Calculated properties

Within HSE06 on r²SCAN geometries, Ru interstitial in a-Y2Si2O7 (charge state +4, EF at midgap, averaged over the lowest-energy site of each cell) (remark: not checked against measurements; a learned potential made the glass) is found to have a solution energy relative to a free Ru atom of -0.55 eV.